DFT results

ZrCl₄ on the (0001) face of hydroxylated hexagonal La₂O₃ with 10.0 OH/nm², coverage 0.83 per nm², intact by r2SCAN+rVV10 (remark: one of several forms of this termination; the surface is metastable, as it has a lower form; a bond of the surface opens) -> shortest Cl-La bond length between adsorbate and surface 3.11 Å, shortest Zr-O bond length between adsorbate and surface 1.97 Å, O-H(surf)···Cl hydrogen bond length (shortest, H···Cl) 2.15 Å, largest Δr(Zr–Cl) upon adsorption 0.275 Å